Calculated properties

## baddeleyite-type HfO₂, Y–Ta defect pair (YHf–TaHf), ground-state structure at each charge state q
HSE06 results
remark: not checked against measurements
relaxation volume in charge state -1 with the Fermi level at the valence band maximum: 5.1 Å3
ΔV_rel (q = -1, EF = EC): 5.1 Å3